Calculated properties

crystal; space group; theory; net magnetization [μ_B/atom]
Fe2Ni9Pb intermetallic; P4/mmm; DFT-PBEsol; 0.9